Ca₄Ir₂Zn₃ (C2/m, monoclinic) was studied in r2SCAN, where its Im ε_inter at ħω = 3 eV equals 7.9 and its Im ε_inter at ħω = 5 eV equals 4.3. YSc₂Pt₂In₃ (Amm2, orthorhombic) was studied in r2SCAN, where its Im ε_inter at ħω = 3 eV equals 13 and its Im ε_inter at ħω = 5 eV equals 7.8. Ta₅W₄Mn (P4/mmm, tetragonal) was studied in r2SCAN, where its Im ε_inter at ħω = 3 eV equals 18 and its Im ε_inter at ħω = 5 eV equals 21. Y₂Rh₃Cu (R3̄m, rhombohedral) was studied in r2SCAN, where its Im ε_inter at ħω = 0.5 eV equals 66, its Im ε_inter at ħω = 0.75 eV equals 59, its Im ε_inter at ħω = 1 eV equals 45, its Im ε_inter at ħω = 1.25 eV equals 41, its Im ε_inter at ħω = 1.5 eV equals 31 and its Im ε_inter at ħω = 2 eV equals 21. FePtO4 (Cmmm) was studied in r2SCAN+U, where its Im ε_inter at ħω = 3 eV equals 5.8 and its Im ε_inter at ħω = 5 eV equals 5.9. Within r2SCAN, antiperovskite Pr₃AlC is found to have an Im ε_inter at ħω = 3 eV of 11 and an Im ε_inter at ħω = 5 eV of 4.5. BaMg₄In₂ (P4₂/mnm, tetragonal) was studied in r2SCAN, where its Im ε_inter at ħω = 3 eV equals 8.0 and its Im ε_inter at ħω = 5 eV equals 2.8. Within r2SCAN, HfGaGe (Cmcm) is found to have an Im ε_inter at ħω = 0.5 eV of 39, an Im ε_inter at ħω = 0.75 eV of 29, an Im ε_inter at ħω = 1 eV of 23, an Im ε_inter at ħω = 1.25 eV of 21, an Im ε_inter at ħω = 1.5 eV of 19 and an Im ε_inter at ħω = 2 eV of 20. Within r2SCAN, Y₂CuAu₃ (P4mm, tetragonal) is found to have an Im ε_inter at ħω = 0.5 eV of 11, an Im ε_inter at ħω = 0.75 eV of 9.5, an Im ε_inter at ħω = 1 eV of 12, an Im ε_inter at ħω = 1.25 eV of 14, an Im ε_inter at ħω = 1.5 eV of 19 and an Im ε_inter at ħω = 2 eV of 20. Within r2SCAN, ordered ZnGa₀.₇₅Al₀.₂₅ (C2/m, monoclinic) is found to have an Im ε_inter at ħω = 3 eV of 11 and an Im ε_inter at ħω = 5 eV of 2.5. Within r2SCAN, La₂Ag₂Sn (Immm, orthorhombic) is found to have an Im ε_inter at ħω = 0.5 eV of 72, an Im ε_inter at ħω = 0.75 eV of 35, an Im ε_inter at ħω = 1 eV of 27, an Im ε_inter at ħω = 1.25 eV of 18, an Im ε_inter at ħω = 1.5 eV of 22 and an Im ε_inter at ħω = 2 eV of 15. YIr3P (I4mm) was studied in r2SCAN, where its Im ε_inter at ħω = 0.5 eV equals 41, its Im ε_inter at ħω = 0.75 eV equals 42, its Im ε_inter at ħω = 1 eV equals 49, its Im ε_inter at ħω = 1.25 eV equals 55, its Im ε_inter at ħω = 1.5 eV equals 34 and its Im ε_inter at ħω = 2 eV equals 21. Sr₂RhPdSn₄ (Amm2, orthorhombic) was studied in r2SCAN, where its Im ε_inter at ħω = 0.5 eV equals 44, its Im ε_inter at ħω = 0.75 eV equals 24, its Im ε_inter at ħω = 1 eV equals 23, its Im ε_inter at ħω = 1.25 eV equals 16, its Im ε_inter at ħω = 1.5 eV equals 12 and its Im ε_inter at ħω = 2 eV equals 11. Within r2SCAN, Ta₄Nb₂C₅ (C2/m, monoclinic) is found to have an Im ε_inter at ħω = 3 eV of 14 and an Im ε_inter at ħω = 5 eV of 11. Within r2SCAN, PdInTe (F-43m) is found to have an Im ε_inter at ħω = 0.5 eV of 0.11, an Im ε_inter at ħω = 0.75 eV of 0.70, an Im ε_inter at ħω = 1 eV of 1.4, an Im ε_inter at ħω = 1.25 eV of 2.9, an Im ε_inter at ħω = 1.5 eV of 6.2 and an Im ε_inter at ħω = 2 eV of 14. Within r2SCAN, La₂Ir₂Ge₂C (C2/m, monoclinic) is found to have an Im ε_inter at ħω = 3 eV of 12 and an Im ε_inter at ħω = 5 eV of 9.7.